Simulation summary

MACE-MPA-0 (machine-learned potential) run on Ba3GeSe4 (Pm-3m), on the lattice of Ba3GeS4 finished: minimum optical phonon frequency ω_min at the Γ point (imaginary modes negative) = -151.6 cm-1
r2SCAN run on Al₃Cu₄Ag₃ (P3m1, #156), +3% (0001) biaxial strain finished: lattice strain Δd/d0 of the (0001) planes = -2.563 %
r2SCAN run on Na₃OCl (Pm-3m, #221), +2% biaxial (001) strain at constant perpendicular cell length finished: strain energy = 4.031 meV/atom, average in-plane normal stress (+ tensile, − compressive) = 1.720 GPa
PET-OMat-S (machine-learned potential) run on AlFe₂La₃O₉ (Cmmm, #65) (remark: without LO-TO splitting) finished: ω_max(Γ) = 702 cm-1
MS2 run on CdSnSe₂ (P4/mmm, #123), +1.2% [001] uniaxial strain finished: calculated energy gap = 0.00 eV
PET-OMat-S (machine-learned potential) run on MgKP (P4/nmm, #129) finished: single-crystal elastic constant C44 = 15.31 GPa, Poisson's ratio (Hill) = 0.219, speed of sound (longitudinal, polycrystalline) = 5.248 km s⁻¹, transverse acoustic velocity vT in polycrystalline form = 3.147 km s⁻¹, elastic-constant Debye temperature TD = 352.6 K
r²SCAN+D3(BJ) run on PF₅ (P6₃/mmc, #194), [1-100], [0001] shear strain component = +6.75% finished: strain energy = 0.743 meV/atom, shearing stress = 0.255 GPa
HSE06 run on wurtzite SiGe (P6₃mc, #186), +3.6% biaxial (0001) strain at constant perpendicular cell length finished: calculated lowest direct bandgap = 0.502 eV